monoclinic Co<sub>3</sub>Y<sub>2</sub>Si<sub>5</sub> in #15
functional: DFT (r2SCAN)
density: 5.62 g/cc
energy relative to competing phases: -11 meV atom⁻¹
cohesive energy E<sub>c</sub>: 5.29 eV atom⁻¹
N(E<sub>F</sub>): 0.33 per eV per atom